{"compound": "trigonal AgAlCo2", "space_group": "P3m1, #156", "method": "r2SCAN+rVV10", "D(E) averaged from about 0.2 eV below to about 0.2 eV above E_F [states/eV per atom]": 0.432, "mean Fermi speed [10⁵ m/s]": 4.292, "spin polarisation of the electronic states near the Fermi level [%]": -34.96, "maximum local spin moment [Bohr magnetons]": 2.083}
{"compound": "monoclinic ordered Ge0.75Si0.25", "space_group": "P21/m, #11", "system": "substitutional Ga impurity at the Ge site (site 4 of 6), 1 of 24 replaced", "method": "MACE-MPA-0 (machine-learned potential)", "substitution energy [eV]": 0.2}
{"compound": "cubic BeCd3S4", "space_group": "P-43m, #215", "system": "substitutional Sb impurity at the S site, 1 of 16 replaced", "method": "r2SCAN+rVV10", "total spin moment per cell [Bohr magnetons]": 1, "maximum local spin moment [Bohr magnetons]": 0.208}
{"compound": "Ta2SiGe", "space_group": "Pmm2", "method": "DFT-r2SCAN", "a-axis lattice constant [angstrom]": 3.260, "b-axis length [angstrom]": 4.014, "unit cell dimension c [angstrom]": 4.997}
{"compound": "monoclinic ordered Mg0.5Cd0.5Se0.75Te0.25", "space_group": "C2, #5", "system": "substitutional Sb impurity at the Se site (site 2 of 2), 1 of 12 replaced", "method": "SevenNet-l3i5 (machine-learned potential)", "substitution energy [eV]": 1.8}
{"compound": "Pd2Au4InSn7", "space_group": "P1", "method": "PET-OMAD-S (machine-learned potential)", "remark": "doubtful: the cell and its end members may not have kept one structure", "energy relative to the composition-weighted average of PdAu2Sn4 and PdAu2In4 in their C2/m forms [meV/atom]": 3.651}
{"compound": "tetragonal AlCu5Zn2(100) surface", "space_group": "I4/mmm, #139", "system": "film 7.4 angstroms in thickness", "method": "DFT-r2SCAN", "WF [eV]": 4.4}
{"compound": "orthorhombic CoPt5", "space_group": "Amm2, #38", "system": "neutral O in an interstitial position, calculated in a cell of 36 atoms", "method": "HISS", "maximum local spin moment [Bohr magnetons]": 2.572}
{"compound": "TaNb2W5", "space_group": "I4/mmm", "system": "neutral Nb vacancy, 32-atom cell, from the pure elements", "method": "r2SCAN+SOC", "remark": "doubtful: it includes the strain energy of another functional's geometry", "defect formation enthalpy ΔH_f [eV]": 5.2}
{"compound": "Au3Cu2Ge", "space_group": "P4/mmm", "system": "As substituting for Ge, 1 in 4", "method": "AM05", "remark": "doubtful", "D(E) averaged from about 0.4 eV below to about 0.4 eV above E_F [states/eV per atom]": 0.341}
{"compound": "BaPdIn", "space_group": "C2/m", "system": "(001) surface, 22.8 Å film", "method": "DFT-HSE06", "WF [eV]": 2.2}
{"compound": "Pt3NiO8", "space_group": "R-3m", "system": "sheet, 2 layers", "method": "vdW-DF2", "electron affinity (EA) [eV]": 6.9}